Computed values

Q: What does DFT-r2SCAN give for DyNi4Cd (F-43m)?
A: The plasma frequency is 3.39 eV, the rms Fermi velocity is 3.53 ×10⁵ m/s, the resistivity times mean free path is 16.0 ×10⁻¹⁶ Ω m² and the spin polarisation of current is -29 %.

Q: What does DFT-r2SCAN give for Ti2Ir2GaAl (P-6m2, hexagonal)?
A: The electrons per atom (filled shells, Ga 4p) is 2.5, the band centre from the Fermi level (filled shells, Ga 4p) is -3.82 eV, the electrons per atom (filled shells, Al 3p) is 2.3 and the band centre from the Fermi level (filled shells, Al 3p) is -3.64 eV.

Q: What does r2SCAN+U give for LaCoB5O10 (P21/c, monoclinic)?
A: The site moments (Co) is 2.63 μB.

Task: estimate the r2SCAN shifted to the HSE06 gap result for KLiMnSe2 (I-4m2, tetragonal).
Answer: refractive index at 589 nm (across c) 2.29 and refractive index at 589 nm (along c) 2.17